Relaxed structures from a DFT study of interstitial B at the Si core of the basal 90° Shockley partial in SiC (P63mc)

They can include metastable forms and reference structures, such as a clean host or a free molecule. Learned potentials proposed many of the starting structures, and made any amorphous part.

The defect in the dipole's cell (BC448Si448, charge +1), relaxed in r2SCAN:
897
Lattice="19.5527 -20.1928 -1.5565 17.7566 20.1928 1.5522 0 0 12.3107" pbc="T T T"
C 8.891 -5.504 -0.065
C 17.584 -17.966 -0.005
Si 19.376 -17.342 -0.004
C 19.456 -15.449 -0.008
Si 15.943 -14.794 -0.005
Si 21.246 -14.823 -0.01
C 15.97 -12.906 -0.009
C 21.284 -12.921 -0.014
Si 14.207 -12.274 -0.01
Si 19.513 -12.288 -0.012
Si 24.854 -12.31 -0.022
C 14.204 -10.403 -0.014
C 19.521 -10.396 -0.013
C 24.866 -10.396 -0.018
Si 12.429 -9.791 -0.016
Si 17.742 -9.767 -0.013
Si 23.085 -9.755 -0.016
Si 28.434 -9.762 -0.02
C 12.412 -7.918 -0.022
C 17.721 -7.874 -0.013
C 23.079 -7.84 -0.015
C 28.443 -7.829 -0.016
Si 8.884 -7.352 -0.038
Si 14.171 -7.283 -0.015
Si 19.489 -7.242 -0.013
Si 24.861 -7.196 -0.015
Si 30.238 -7.211 -0.02
C 14.13 -5.407 -0.012
C 19.436 -5.351 -0.013
C 24.836 -5.274 -0.013
C 30.266 -5.29 -0.021
Si 10.645 -4.887 -0.022
Si 5.411 -4.812 -0.023
Si 15.874 -4.749 -0.011
Si 21.2 -4.708 -0.016
Si 32.093 -4.697 -0.01
Si 26.624 -4.605 0.016
C 10.654 -3.057 -0.012
C 5.494 -2.926 -0.02
C 15.773 -2.858 -0.004
C 21.084 -2.812 -0.019
C 32.179 -2.795 -0.007
Si 13.987 -2.255 -0.001
Si 3.794 -2.238 0.011
Si 19.26 -2.199 -0.012
Si 24.645 -2.111 -0.005
Si 30.405 -2.115 0
C 13.783 -0.367 0.023
C 19.047 -0.314 -0.006
C 36.016 -0.305 0.004
C 30.729 -0.235 0.018
C 26.583 -2.625 0.057
C 4.059 -0.346 0.074
Si 5.936 0.243 0.123
Si 11.989 0.228 0.068
Si 27.307 0.545 0.602
Si 9.406 0.204 1.2
C 8.074 -3.028 1.361
Si 25.1 0.525 1.395
C 8.967 2.095 1.411
C 20.237 -17.98 1.538
C 22.121 -15.465 1.53
C 16.81 -15.431 1.533
Si 23.922 -14.851 1.521
Si 18.589 -14.807 1.53
C 13.326 -12.881 1.53
C 18.624 -12.912 1.527
C 23.954 -12.938 1.519
Si 16.859 -12.28 1.528
Si 22.179 -12.295 1.524
C 11.549 -10.41 1.524
C 16.86 -10.398 1.526
C 22.192 -10.393 1.523
C 27.54 -10.407 1.518
Si 9.773 -9.805 1.52
Si 15.085 -9.776 1.526
Si 20.409 -9.762 1.525
Si 25.761 -9.754 1.52
C 9.765 -7.942 1.508
C 15.063 -7.894 1.523
C 20.393 -7.861 1.525
C 25.764 -7.828 1.523
Si 11.53 -7.325 1.523
Si 16.824 -7.257 1.526
Si 22.168 -7.226 1.524
Si 27.55 -7.186 1.525
C 6.258 -5.456 1.514
C 11.51 -5.465 1.526
C 16.773 -5.372 1.527
C 22.121 -5.329 1.524
C 27.559 -5.255 1.533
Si 8.031 -4.877 1.455
Si 13.242 -4.788 1.526
Si 18.526 -4.727 1.526
Si 23.893 -4.674 1.524
Si 29.392 -4.656 1.531
C 2.893 -2.871 1.542
C 13.168 -2.897 1.538
C 18.411 -2.834 1.528
C 23.782 -2.778 1.52
C 29.469 -2.757 1.541
Si 6.375 -2.358 1.525
Si 11.396 -2.311 1.523
Si 16.607 -2.218 1.536
Si 21.937 -2.176 1.522
Si 33.135 -2.177 1.541
C 21.693 -0.293 1.519
C 33.393 -0.285 1.537
Si 19.888 0.329 1.532
Si 35.184 0.334 1.543
C 14.38 2.177 1.546
C 19.722 2.22 1.534
C 24.918 2.375 1.539
Si 5.184 2.797 1.544
Si 10.751 2.757 1.512
Si 16.149 2.822 1.541
Si 21.462 2.868 1.531
C 5.25 4.698 1.534
C 10.687 4.66 1.528
C 16.065 4.712 1.538
C 21.393 4.75 1.537
Si 7.057 5.308 1.506
Si 12.468 5.315 1.535
Si 17.834 5.356 1.537
Si 23.142 5.406 1.542
C 7.078 7.231 1.524
C 12.443 7.227 1.537
C 17.797 7.251 1.538
C 23.118 7.283 1.541
C 28.425 7.322 1.543
Si 10.654 7.853 1.534
Si 16.011 7.87 1.539
Si 21.339 7.889 1.539
Si 26.65 7.918 1.543
C 10.658 9.773 1.538
C 16.007 9.764 1.541
C 21.329 9.765 1.539
C 26.643 9.776 1.534
Si 14.23 10.401 1.541
Si 19.558 10.396 1.54
Si 24.867 10.385 1.536
C 14.253 12.308 1.545
C 19.573 12.286 1.543
C 24.867 12.251 1.532
Si 16.044 12.928 1.545
Si 21.349 12.899 1.54
C 16.1 14.822 1.55
C 21.392 14.78 1.542
Si 17.897 15.448 1.55
Si 27.686 -2.08 1.623
C 11.155 -0.422 1.589
C 1.351 -0.317 1.556
C 16.389 -0.332 1.554
Si 3.158 0.302 1.57
Si 14.566 0.284 1.579
Si 29.982 0.393 1.597
C 3.356 2.194 1.553
C 30.093 2.289 1.577
Si 31.869 2.896 1.559
Si 26.657 3.005 1.611
C 31.924 4.779 1.551
C 26.664 4.851 1.573
Si 28.427 5.462 1.553
C 18.01 17.345 1.558
Si 16.264 17.992 1.558
C 6.747 -0.522 1.758
C 28.233 -0.254 1.926
C 8.278 -0.527 2.471
Si 8.81 -2.357 2.904
Si 8.883 -7.339 3.043
C 8.88 -5.48 3.018
Si 10.619 -4.832 3.047
Si 24.681 -2.12 3.032
C 24.407 -0.237 2.984
Si 22.548 0.362 3.036
Si 7.942 2.719 2.97
C 7.954 4.642 3.024
C 17.584 -17.964 3.075
Si 19.375 -17.34 3.075
C 19.455 -15.447 3.07
Si 15.956 -14.778 3.072
Si 21.244 -14.822 3.067
C 15.978 -12.896 3.069
C 21.283 -12.92 3.063
Si 14.21 -12.275 3.069
Si 19.512 -12.287 3.066
Si 24.856 -12.312 3.055
C 14.207 -10.405 3.066
C 19.52 -10.395 3.065
C 24.868 -10.398 3.059
Si 12.432 -9.794 3.063
Si 17.742 -9.767 3.066
Si 23.085 -9.757 3.062
Si 28.434 -9.761 3.058
C 12.418 -7.927 3.057
C 17.72 -7.875 3.065
C 23.077 -7.844 3.063
C 28.444 -7.828 3.065
Si 14.173 -7.284 3.061
Si 19.489 -7.243 3.064
Si 24.859 -7.201 3.062
Si 30.238 -7.208 3.072
C 14.133 -5.408 3.061
C 19.436 -5.352 3.065
C 24.833 -5.287 3.06
C 30.267 -5.287 3.082
Si 5.412 -4.817 3.064
Si 15.873 -4.748 3.066
Si 21.199 -4.709 3.063
Si 32.096 -4.699 3.076
Si 26.622 -4.623 3.065
C 5.499 -2.94 3.072
C 10.576 -2.937 3.053
C 15.769 -2.855 3.072
C 21.082 -2.815 3.061
C 32.193 -2.802 3.088
C 26.572 -2.69 3.062
Si 3.789 -2.248 3.082
Si 13.978 -2.249 3.081
Si 19.261 -2.2 3.067
Si 30.429 -2.106 3.088
C 13.696 -0.367 3.135
C 3.975 -0.35 3.113
C 19.048 -0.316 3.066
C 36.021 -0.304 3.09
C 30.855 -0.241 3.082
Si 5.768 0.24 3.147
Si 0.517 0.321 3.102
Si 17.243 0.311 3.08
Si 32.597 0.363 3.086
C 6.069 2.131 3.067
C 11.661 2.12 3.083
C 17.068 2.204 3.076
C 22.351 2.247 3.07
C 32.723 2.257 3.091
Si 2.492 2.831 3.095
Si 13.45 2.782 3.085
Si 18.82 2.844 3.071
Si 24.064 2.931 3.087
Si 34.497 2.873 3.086
Si 29.289 3.007 3.107
C 13.375 4.681 3.076
C 18.738 4.73 3.074
C 24.028 4.8 3.089
C 29.302 4.855 3.088
Si 9.758 5.279 3.062
Si 15.154 5.335 3.077
Si 20.495 5.376 3.074
Si 31.075 5.44 3.088
Si 25.775 5.456 3.1
C 9.758 7.209 3.072
C 15.121 7.239 3.078
C 20.461 7.263 3.077
C 25.767 7.317 3.086
Si 7.978 7.862 3.066
Si 13.332 7.86 3.078
Si 18.681 7.879 3.077
Si 23.99 7.909 3.079
Si 29.311 7.922 3.082
C 13.333 9.767 3.08
C 18.672 9.765 3.079
C 23.982 9.772 3.076
Si 11.555 10.417 3.078
Si 16.899 10.398 3.08
Si 22.21 10.393 3.077
C 11.571 12.343 3.082
C 16.921 12.296 3.083
C 22.218 12.271 3.078
Si 13.371 12.948 3.083
Si 18.702 12.917 3.083
Si 23.991 12.87 3.071
C 13.418 14.848 3.087
C 18.757 14.807 3.087
Si 20.543 15.427 3.084
Si 15.23 15.463 3.089
C 15.34 17.361 3.096
Si 18.918 17.979 3.098
Si 11.818 0.219 3.184
C 27.537 2.379 3.156
Si 27.913 0.582 3.543
Si 8.341 0.213 4.292
C 8.059 -3.007 4.494
Si 30.012 0.55 4.537
C 8.796 2.082 4.501
C 20.232 -17.978 4.615
Si 22.04 -17.359 4.615
C 22.12 -15.464 4.605
C 16.807 -15.434 4.611
Si 18.587 -14.809 4.61
Si 23.92 -14.849 4.596
C 13.322 -12.89 4.608
C 18.624 -12.913 4.606
C 23.954 -12.938 4.595
Si 16.858 -12.281 4.608
Si 22.179 -12.296 4.601
C 11.549 -10.41 4.602
C 16.86 -10.398 4.606
C 22.191 -10.394 4.601
C 27.54 -10.409 4.594
Si 9.773 -9.806 4.596
Si 15.084 -9.776 4.605
Si 20.409 -9.762 4.603
Si 25.761 -9.756 4.598
C 9.766 -7.945 4.582
C 15.062 -7.892 4.602
C 20.393 -7.86 4.603
C 25.762 -7.83 4.601
Si 11.529 -7.323 4.587
Si 16.823 -7.257 4.604
Si 22.169 -7.224 4.602
Si 27.547 -7.184 4.604
C 6.259 -5.462 4.596
C 11.508 -5.459 4.58
C 16.771 -5.372 4.605
C 22.126 -5.325 4.601
C 27.539 -5.246 4.612
Si 8.022 -4.868 4.554
Si 13.248 -4.799 4.6
Si 18.524 -4.728 4.604
Si 23.902 -4.67 4.598
Si 29.344 -4.607 4.607
C 2.896 -2.866 4.623
C 13.182 -2.919 4.609
C 18.409 -2.835 4.604
C 23.811 -2.762 4.589
C 29.343 -2.623 4.611
Si 11.415 -2.365 4.623
Si 6.379 -2.299 4.608
Si 16.608 -2.218 4.61
Si 21.947 -2.174 4.593
Si 33.146 -2.176 4.618
C 16.401 -0.332 4.616
C 21.703 -0.292 4.574
C 33.394 -0.285 4.631
Si 14.591 0.286 4.635
Si 19.889 0.329 4.596
Si 35.182 0.337 4.631
Si 25.1 0.398 4.579
C 3.37 2.189 4.638
C 14.395 2.18 4.618
C 19.716 2.22 4.609
C 24.952 2.293 4.619
C 30.158 2.403 4.636
Si 10.682 2.684 4.596
Si 5.204 2.782 4.628
Si 16.157 2.825 4.615
Si 21.454 2.868 4.606
Si 31.909 2.944 4.63
C 10.654 4.62 4.607
C 5.257 4.688 4.615
C 16.07 4.714 4.614
C 21.389 4.752 4.612
C 26.656 4.848 4.641
C 31.946 4.813 4.625
Si 7.064 5.294 4.586
Si 12.451 5.295 4.612
Si 17.836 5.357 4.614
Si 23.133 5.421 4.616
Si 28.424 5.457 4.631
C 7.08 7.223 4.601
C 12.435 7.216 4.614
C 17.798 7.252 4.616
C 23.112 7.293 4.617
C 28.424 7.32 4.623
Si 10.652 7.854 4.611
Si 16.013 7.87 4.616
Si 21.336 7.893 4.616
Si 26.65 7.923 4.621
C 10.658 9.773 4.615
C 16.008 9.765 4.618
C 21.327 9.768 4.616
C 26.643 9.779 4.612
Si 14.231 10.402 4.618
Si 19.556 10.397 4.618
Si 24.867 10.388 4.613
C 14.254 12.309 4.621
C 19.572 12.286 4.621
C 24.867 12.256 4.609
Si 16.044 12.928 4.623
Si 21.347 12.899 4.618
C 16.101 14.822 4.627
C 21.391 14.779 4.621
Si 17.898 15.449 4.627
C 18.013 17.347 4.636
Si 16.266 17.993 4.637
Si 27.382 -2.074 4.654
C 6.596 -0.403 4.688
C 1.365 -0.317 4.651
Si 3.185 0.298 4.672
Si 26.657 2.996 4.656
C 11.024 -0.535 4.833
C 26.854 -0.242 4.788
C 9.483 -0.555 5.511
Si 8.975 -2.386 5.969
C 19.454 -15.45 6.15
Si 15.94 -14.796 6.148
Si 21.244 -14.824 6.146
C 15.969 -12.907 6.145
C 21.283 -12.922 6.142
Si 14.205 -12.278 6.146
Si 19.512 -12.289 6.144
Si 24.853 -12.311 6.133
C 14.204 -10.405 6.143
C 19.521 -10.397 6.143
C 24.866 -10.398 6.137
Si 12.429 -9.791 6.141
Si 17.742 -9.767 6.144
Si 23.084 -9.758 6.14
Si 28.435 -9.765 6.134
C 12.412 -7.918 6.135
C 17.72 -7.874 6.143
C 23.076 -7.846 6.141
C 28.445 -7.835 6.138
Si 8.884 -7.352 6.118
Si 14.171 -7.283 6.141
Si 19.489 -7.243 6.142
Si 24.857 -7.204 6.139
Si 30.238 -7.211 6.133
C 8.891 -5.504 6.09
C 14.13 -5.407 6.143
C 19.435 -5.352 6.142
C 24.829 -5.29 6.142
C 30.266 -5.291 6.131
Si 10.645 -4.887 6.134
Si 5.411 -4.812 6.133
Si 15.874 -4.749 6.145
Si 21.198 -4.709 6.138
Si 32.09 -4.695 6.143
C 10.654 -3.057 6.144
C 5.494 -2.926 6.136
C 21.08 -2.813 6.131
C 32.176 -2.79 6.143
Si 19.259 -2.199 6.14
Si 30.398 -2.109 6.132
C 19.045 -0.314 6.139
C 24.258 -0.249 6.109
C 30.708 -0.221 6.113
Si 22.488 0.357 6.127
Si 32.533 0.369 6.143
C 11.688 2.121 6.139
C 22.338 2.249 6.142
Si 7.953 2.723 6.089
Si 13.463 2.794 6.149
Si 24.048 2.945 6.137
C 7.958 4.646 6.123
C 24.021 4.811 6.147
Si 9.759 5.282 6.141
C 9.759 7.211 6.149
Si 7.978 7.862 6.143
C 17.577 -17.967 6.155
Si 19.372 -17.343 6.155
Si 26.618 -4.635 6.168
C 15.773 -2.858 6.151
C 26.563 -2.702 6.216
Si 13.987 -2.255 6.154
Si 3.794 -2.238 6.168
Si 24.643 -2.119 6.156
C 13.783 -0.367 6.178
C 4.059 -0.346 6.23
C 36.013 -0.304 6.171
Si 11.989 0.228 6.223
Si 0.504 0.322 6.179
Si 17.232 0.311 6.157
C 6.101 2.141 6.184
C 17.063 2.203 6.156
C 32.711 2.256 6.167
C 27.504 2.37 6.2
Si 18.817 2.843 6.15
Si 34.492 2.869 6.167
Si 29.273 2.959 6.174
C 13.381 4.688 6.152
C 18.737 4.73 6.152
C 29.29 4.825 6.171
Si 15.158 5.338 6.152
Si 20.495 5.376 6.152
Si 31.066 5.428 6.163
Si 25.77 5.466 6.165
C 15.123 7.24 6.154
C 20.462 7.263 6.155
C 25.765 7.323 6.16
Si 13.334 7.858 6.152
Si 18.681 7.879 6.155
Si 23.988 7.911 6.156
Si 29.311 7.923 6.16
C 13.334 9.764 6.155
C 18.672 9.765 6.157
C 23.981 9.774 6.153
Si 11.557 10.412 6.155
Si 16.899 10.398 6.158
Si 22.209 10.393 6.155
C 11.577 12.331 6.158
C 16.92 12.297 6.161
C 22.217 12.271 6.156
Si 13.373 12.945 6.162
Si 18.702 12.918 6.161
Si 23.992 12.867 6.151
C 13.423 14.845 6.167
C 18.757 14.808 6.165
Si 20.543 15.43 6.163
Si 15.233 15.463 6.167
C 15.346 17.36 6.175
Si 18.919 17.979 6.179
Si 5.936 0.243 6.279
Si 27.193 0.552 6.433
Si 9.406 0.204 7.355
C 8.074 -3.028 7.516
Si 8.031 -4.877 7.611
Si 25.051 0.554 7.602
C 8.968 2.095 7.566
C 20.233 -17.981 7.695
C 22.12 -15.466 7.686
C 16.801 -15.437 7.688
Si 23.921 -14.851 7.677
Si 18.583 -14.81 7.686
C 13.322 -12.893 7.685
C 18.621 -12.915 7.683
C 23.954 -12.939 7.675
Si 16.855 -12.285 7.684
Si 22.179 -12.297 7.679
C 11.549 -10.413 7.681
C 16.859 -10.401 7.682
C 22.191 -10.395 7.679
C 27.541 -10.409 7.673
Si 9.773 -9.807 7.677
Si 15.084 -9.778 7.682
Si 20.408 -9.764 7.681
Si 25.761 -9.758 7.675
C 9.765 -7.944 7.664
C 15.063 -7.895 7.679
C 20.391 -7.863 7.681
C 25.763 -7.834 7.678
Si 11.53 -7.325 7.679
Si 16.824 -7.258 7.681
Si 22.165 -7.229 7.679
Si 27.552 -7.199 7.68
C 6.258 -5.456 7.67
C 11.51 -5.465 7.682
C 16.772 -5.372 7.683
C 22.116 -5.332 7.678
C 27.562 -5.278 7.685
Si 13.242 -4.788 7.681
Si 18.525 -4.727 7.681
Si 23.887 -4.682 7.675
Si 29.392 -4.668 7.683
C 2.893 -2.871 7.698
C 13.168 -2.897 7.693
C 18.411 -2.833 7.682
C 23.766 -2.786 7.67
C 29.464 -2.768 7.687
Si 6.375 -2.358 7.681
Si 11.396 -2.311 7.678
Si 16.607 -2.217 7.691
Si 21.924 -2.175 7.673
Si 33.122 -2.177 7.692
Si 27.669 -2.133 7.697
C 11.155 -0.422 7.744
C 1.35 -0.318 7.714
C 16.389 -0.331 7.707
C 21.663 -0.293 7.663
C 28.235 -0.274 7.698
C 33.344 -0.282 7.697
Si 3.157 0.302 7.727
Si 14.566 0.284 7.734
Si 19.872 0.329 7.68
Si 35.16 0.335 7.703
Si 29.968 0.4 7.683
C 3.355 2.194 7.709
C 14.379 2.177 7.701
C 19.716 2.221 7.688
C 30.086 2.284 7.707
C 24.896 2.404 7.689
Si 5.184 2.797 7.7
Si 10.752 2.757 7.668
Si 16.149 2.822 7.695
Si 21.455 2.871 7.685
Si 31.865 2.895 7.704
Si 26.633 3.047 7.702
C 5.249 4.698 7.69
C 10.687 4.66 7.683
C 16.066 4.712 7.693
C 21.391 4.752 7.692
C 31.919 4.777 7.702
C 26.654 4.877 7.708
Si 7.057 5.307 7.662
Si 12.468 5.315 7.691
Si 17.834 5.356 7.692
Si 23.139 5.411 7.696
Si 28.426 5.462 7.704
C 7.078 7.23 7.679
C 12.444 7.226 7.692
C 17.797 7.251 7.694
C 23.116 7.286 7.696
C 28.426 7.322 7.699
Si 10.655 7.852 7.689
Si 16.012 7.869 7.694
Si 21.338 7.89 7.694
Si 26.649 7.919 7.701
C 10.659 9.771 7.693
C 16.007 9.764 7.696
C 21.328 9.766 7.694
C 26.644 9.777 7.691
Si 14.23 10.4 7.696
Si 19.557 10.397 7.696
Si 24.867 10.385 7.692
C 14.253 12.308 7.701
C 19.573 12.287 7.699
C 24.867 12.251 7.688
Si 16.043 12.928 7.701
Si 21.348 12.899 7.696
C 16.1 14.823 7.706
C 21.392 14.781 7.698
Si 17.897 15.449 7.706
C 18.01 17.346 7.715
Si 16.263 17.993 7.715
C 6.748 -0.523 7.914
C 8.279 -0.527 8.626
Si 27.415 0.587 9.049
Si 8.81 -2.358 9.059
C 24.293 -0.242 9.141
Si 7.942 2.719 9.126
C 17.573 -17.967 9.23
Si 19.368 -17.342 9.23
C 19.451 -15.45 9.225
Si 15.942 -14.792 9.228
Si 21.242 -14.823 9.223
C 15.971 -12.906 9.224
C 21.282 -12.921 9.219
Si 14.206 -12.281 9.224
Si 19.511 -12.289 9.222
Si 24.855 -12.313 9.211
C 14.206 -10.408 9.221
C 19.52 -10.397 9.22
C 24.867 -10.399 9.215
Si 12.432 -9.796 9.218
Si 17.741 -9.769 9.221
Si 23.084 -9.759 9.217
Si 28.434 -9.764 9.215
C 12.418 -7.928 9.213
C 17.72 -7.876 9.22
C 23.076 -7.846 9.218
C 28.443 -7.831 9.223
Si 8.883 -7.34 9.198
Si 14.173 -7.285 9.216
Si 19.488 -7.243 9.22
Si 24.856 -7.206 9.216
Si 30.238 -7.214 9.227
C 8.88 -5.481 9.173
C 14.133 -5.408 9.216
C 19.434 -5.353 9.22
C 24.828 -5.293 9.213
C 30.267 -5.294 9.236
Si 5.412 -4.818 9.219
Si 10.619 -4.832 9.202
Si 15.873 -4.747 9.222
Si 21.197 -4.709 9.218
Si 32.093 -4.699 9.23
Si 26.618 -4.645 9.203
C 5.499 -2.941 9.228
C 10.576 -2.937 9.209
C 15.77 -2.854 9.228
C 21.078 -2.815 9.216
C 32.179 -2.798 9.24
C 26.567 -2.71 9.175
Si 3.789 -2.248 9.237
Si 13.978 -2.248 9.237
Si 19.257 -2.199 9.222
Si 24.649 -2.12 9.178
Si 30.409 -2.12 9.233
C 19.04 -0.314 9.221
C 36.006 -0.304 9.244
C 30.728 -0.236 9.249
Si 17.239 0.311 9.236
Si 22.491 0.358 9.187
Si 32.53 0.361 9.247
C 6.07 2.131 9.223
C 11.661 2.12 9.238
C 17.066 2.204 9.232
C 22.339 2.249 9.225
C 32.695 2.25 9.247
C 27.5 2.393 9.228
Si 13.45 2.782 9.241
Si 18.817 2.845 9.228
Si 24.051 2.942 9.239
Si 34.481 2.867 9.244
Si 29.273 2.966 9.239
C 7.955 4.642 9.179
C 13.376 4.681 9.232
C 18.738 4.731 9.23
C 24.024 4.806 9.247
C 29.292 4.824 9.24
Si 9.759 5.278 9.217
Si 15.155 5.335 9.233
Si 20.495 5.376 9.231
Si 31.064 5.425 9.241
C 9.758 7.208 9.227
C 15.121 7.238 9.233
C 20.462 7.263 9.233
C 25.768 7.31 9.244
Si 7.979 7.861 9.221
Si 13.333 7.859 9.233
Si 18.681 7.879 9.233
Si 23.991 7.906 9.237
Si 29.31 7.918 9.239
C 13.333 9.766 9.235
C 18.672 9.765 9.234
C 23.983 9.77 9.232
Si 11.555 10.416 9.233
Si 16.899 10.398 9.235
Si 22.211 10.392 9.233
C 11.571 12.342 9.236
C 16.921 12.296 9.239
C 22.218 12.27 9.234
Si 13.37 12.948 9.238
Si 18.702 12.918 9.239
Si 23.991 12.869 9.227
C 18.757 14.807 9.243
C 13.415 14.85 9.242
Si 20.543 15.427 9.24
Si 15.227 15.465 9.244
C 13.698 -0.366 9.291
C 3.976 -0.35 9.268
Si 5.769 0.24 9.302
Si 11.819 0.219 9.339
Si 0.51 0.32 9.256
Si 2.49 2.83 9.251
Si 25.776 5.448 9.257
C 15.331 17.365 9.251
Si 18.917 17.979 9.254
Si 8.341 0.213 10.447
C 26.746 -0.257 10.457
C 8.06 -3.007 10.649
C 9.766 -7.946 10.737
Si 11.529 -7.323 10.742
C 11.508 -5.459 10.735
Si 8.022 -4.868 10.709
C 23.809 -2.765 10.744
C 21.676 -0.293 10.736
Si 25.026 0.397 10.71
C 8.796 2.082 10.656
Si 7.064 5.294 10.741
C 20.233 -17.979 10.767
Si 22.04 -17.359 10.768
C 22.12 -15.464 10.76
C 16.803 -15.437 10.766
Si 18.584 -14.81 10.765
Si 23.92 -14.849 10.751
C 13.322 -12.893 10.764
C 18.622 -12.914 10.761
C 23.954 -12.937 10.75
Si 16.856 -12.284 10.762
Si 22.179 -12.296 10.756
C 11.549 -10.414 10.756
C 16.859 -10.4 10.76
C 22.191 -10.394 10.757
C 27.539 -10.409 10.751
Si 9.774 -9.808 10.751
Si 15.084 -9.776 10.758
Si 20.409 -9.762 10.758
Si 25.761 -9.755 10.754
C 15.062 -7.893 10.757
C 20.394 -7.86 10.758
C 25.762 -7.828 10.756
Si 16.823 -7.257 10.759
Si 22.17 -7.224 10.757
Si 27.545 -7.183 10.761
C 6.259 -5.463 10.751
C 16.771 -5.372 10.76
C 22.126 -5.324 10.756
C 27.536 -5.237 10.766
Si 13.248 -4.799 10.755
Si 18.525 -4.727 10.76
Si 23.902 -4.67 10.752
Si 29.349 -4.624 10.762
C 2.895 -2.866 10.777
C 13.182 -2.919 10.765
C 18.41 -2.834 10.762
C 29.354 -2.642 10.764
Si 11.415 -2.365 10.778
Si 6.379 -2.299 10.763
Si 16.608 -2.218 10.767
Si 21.94 -2.173 10.75
Si 33.135 -2.178 10.774
Si 27.408 -2.141 10.756
C 6.596 -0.403 10.843
C 1.365 -0.318 10.802
C 16.402 -0.332 10.774
C 33.36 -0.285 10.782
Si 3.185 0.297 10.825
Si 14.591 0.286 10.792
Si 19.876 0.328 10.756
Si 35.164 0.335 10.782
Si 29.944 0.482 10.795
C 3.37 2.188 10.792
C 14.395 2.18 10.774
C 19.714 2.221 10.766
C 24.946 2.283 10.766
C 30.093 2.341 10.793
Si 10.682 2.684 10.751
Si 5.204 2.782 10.783
Si 16.157 2.825 10.771
Si 21.452 2.868 10.765
Si 26.662 2.947 10.82
Si 31.869 2.914 10.786
C 10.654 4.62 10.762
C 5.257 4.688 10.77
C 16.07 4.714 10.77
C 21.389 4.752 10.77
C 26.664 4.81 10.793
C 31.925 4.788 10.782
Si 12.451 5.295 10.768
Si 17.836 5.357 10.77
Si 23.134 5.419 10.776
Si 28.426 5.438 10.787
C 7.08 7.222 10.757
C 12.435 7.215 10.77
C 17.798 7.251 10.771
C 23.113 7.29 10.775
C 28.424 7.306 10.778
Si 10.653 7.853 10.766
Si 16.013 7.87 10.771
Si 21.337 7.892 10.772
Si 26.652 7.914 10.779
C 10.658 9.772 10.77
C 16.008 9.765 10.773
C 21.327 9.767 10.772
C 26.644 9.772 10.769
Si 14.231 10.402 10.773
Si 19.557 10.397 10.774
Si 24.869 10.385 10.769
C 14.253 12.31 10.776
C 19.573 12.286 10.776
C 24.868 12.254 10.765
Si 16.043 12.929 10.778
Si 21.348 12.898 10.774
C 16.099 14.824 10.782
C 21.391 14.778 10.776
Si 17.897 15.45 10.783
C 18.008 17.348 10.791
Si 16.26 17.993 10.792
C 11.025 -0.535 10.988
B 28.023 0.092 11.148
C 9.484 -0.555 11.666
Si 8.975 -2.386 12.124
Si 7.953 2.723 12.244
C 24.253 -0.256 12.251
Si 0.506 0.322 12.328
Si 17.233 0.311 12.317
Si 22.484 0.354 12.277
Si 32.538 0.36 12.325
C 6.101 2.141 12.339
C 11.688 2.121 12.294
C 17.064 2.203 12.313
C 22.345 2.247 12.298
C 32.697 2.25 12.324
Si 13.463 2.794 12.305
Si 18.818 2.842 12.308
Si 24.061 2.933 12.302
Si 34.483 2.867 12.322
C 7.958 4.646 12.279
C 13.38 4.688 12.307
C 18.737 4.729 12.309
C 24.028 4.799 12.306
C 29.293 4.819 12.331
Si 9.759 5.282 12.297
Si 15.157 5.338 12.307
Si 20.495 5.375 12.309
Si 25.782 5.437 12.328
Si 31.064 5.424 12.323
C 9.759 7.211 12.304
C 15.123 7.24 12.309
C 20.461 7.262 12.311
C 25.77 7.303 12.316
Si 7.978 7.862 12.299
Si 13.334 7.858 12.308
Si 18.681 7.879 12.311
Si 23.993 7.903 12.313
Si 29.31 7.918 12.314
C 13.334 9.764 12.31
C 18.672 9.765 12.312
C 23.985 9.768 12.309
Si 11.557 10.411 12.311
Si 16.899 10.398 12.313
Si 22.211 10.39 12.31
C 11.577 12.33 12.315
C 16.92 12.297 12.316
C 22.219 12.269 12.311
Si 13.373 12.945 12.317
Si 18.702 12.918 12.316
Si 23.992 12.866 12.306
C 13.422 14.846 12.321
C 18.757 14.808 12.32
Si 20.543 15.43 12.318
Si 15.231 15.464 12.323
C 15.339 17.362 12.329
Si 18.919 17.979 12.333
C 27.513 2.366 12.395
Si 29.269 2.953 12.354
